Computed values

Within r2SCAN, a Fe_{i} center in α-quartz SiO2 (#154) (net spin 3 μB at charge +1 and 4 μB at charge 0, in a metastable form at charge +1) (remark: the spin is unsure; such energies were too low in their lab check) is found to have an E_opt (vertical), electron photoionization to the conduction band from charge 0 of 4.49 eV and a vertical emission energy for recombination of a valence band hole with the defect in charge state 0 of 2.11 eV.

Within LAK on r2SCAN geometries, an In atom (bonded to 6 O; 3.03 Å from the defect) at interstitial H (charge -1; as a hydroxyl; nearest metals Ga at 2.4 Å, Zn at 2.5 Å, Ga at 2.6 Å, Zn at 2.6 Å and Zn at 3.0 Å) in InGaZnO4 (amorphous, low density, 5.24 g/cm³) (remark: such values missed their lab check, which had only other elements; a learned potential made the glass; metals trap two of the electrons, and in HSE06 such forms are almost never as stable as charge +1; includes a lasting rearrangement of the glass; the sign means little, as η is near 1) is found to have a ¹¹⁵In NMR quadrupolar coupling parameter C_Q of -107 MHz.